DFT results

We ran GGA-PBEsol on a neutral N_{i} center in MoN in No. 194 (32 atoms per supercell) and found that its largest shift of a host atom is 0.775 Å.
We ran r²SCAN+D3(BJ) on a neutral H interstitial in HfTiSe4 in P-3m1 (24-atom cell) and found that its largest shift of a host atom is 0.134 Å.
We ran GGA-PBE on a neutral H_{i} center in BaAg2Se2 in No. 139 (25 atoms per supercell) and found that its largest shift of a host atom is 0.287 Å.
We ran GGA-PBEsol on a neutral H_{i} center in MgC4H4O4 in No. 5 (26 atoms per supercell) and found that its largest shift of a host atom is 0.541 Å.